DFT-PBEsol gives a (100)-oriented surface of orthorhombic CaVO3 (t_film = 8.0 Å) a magnetic moment per atom of 0.15 Bohr magnetons per atom.

DFT-r2SCAN gives Mn2Pd3Au6 (C2/m) a magnetic moment per atom of 0.82 Bohr magnetons per atom.

WC gives Fe4ZnGa (C2/m) a magnetic moment per atom of 1.49 Bohr magnetons per atom.

DFT-HSE06 gives the (100) surface of YCo2Ga2 (I4/mmm) (4.0 Å film) (remark: doubtful) a magnetic moment per atom of 0.53 Bohr magnetons per atom.